When interstitial H in amorphous In-Ga-Zn oxide (In:Ga:Zn = 1:1:2) (162-atom sample no. 7, Fermi level at the conduction band minimum, against ½H2) is calculated with HSE06 (relaxed in HSE06) (remark: a learned potential made the glass; not checked against measurements; corrected for the glass's own relaxation), the formation energy at the most stable site (charge +1) is -0.93 eV.
We ran DD-PBE0 on an O vacancy in amorphous InGaZnO4 of low density (4.75 g/cm³) (168-atom sample no. 4, Fermi level at the conduction band minimum, against ½O2) (remark: a learned potential made the glass; not checked against measurements) and found that its formation energy at the most stable site (charge +2) is 3.97 eV.
When H_i in a-In-Ga-O (In:Ga = 2:1) (N = 180 atoms, sample 4, E_F − E_CBM = 0, with respect to ½H₂) is calculated with HISS (remark: a learned potential made the glass; not checked against measurements), the formation energy at the most stable site (charge +1) is -0.79 eV and the formation energy at the most stable site (charge -1, counting only the hydride at -1) is 0.10 eV.
When oxygen vacancy in amorphous indium–gallium–zinc oxide (In:Ga:Zn atomic ratio 4:2:3) (N = 168 atoms, sample 3, E_F − E_CBM = 0, with respect to ½O₂) is calculated with HISS (remark: a learned potential made the glass; not checked against measurements), the formation energy at the most stable site (charge 0) is 2.66 eV.
We ran HSE06 (relaxed in HSE06) on oxygen vacancy in amorphous indium–gallium–zinc oxide (In:Ga:Zn atomic ratio 3:1:1) (N = 168 atoms, sample 5, E_F − E_CBM = 0, with respect to ½O₂) (remark: a learned potential made the glass; not checked against measurements) and found that its formation energy at the most stable site (charge +2) is 2.20 eV and its formation energy at the most stable site (charge 0) is 2.39 eV.
When H interstitial in 1:4:1 (In:Ga:Zn) amorphous In-Ga-Zn oxide (N = 174 atoms, sample 5, E_F − E_CBM = 0, with respect to ½H₂) is calculated with DD-PBE0 (remark: a learned potential made the glass; not checked against measurements), the formation energy at the most stable site (charge +1) is -0.48 eV, the formation energy at the most stable site (charge -1, counting only the hydride at -1) is -0.11 eV and the formation energy at the most stable site (charge -1, as a hydroxyl beside two trapped electrons) is -0.27 eV.
When vacant O site in amorphous In–Zn oxide (In:Zn = 5:1) (N = 174 atoms, sample 5, E_F − E_CBM = 0, with respect to ½O₂) is calculated with HSE06 (relaxed in HSE06) (remark: a learned potential made the glass; not checked against measurements; corrected for the glass's own relaxation), the formation energy at the most stable site (charge +2) is 1.34 eV.
We ran hybrid DFT (HSE06) on an O vacancy in amorphous In-Ga-Zn oxide (In:Ga:Zn = 1:3:6) (154-atom sample no. 4, Fermi level at the conduction band minimum, against ½O2) (remark: a learned potential made the glass; not checked against measurements) and found that its formation energy at the most stable site (charge 0) is 2.59 eV.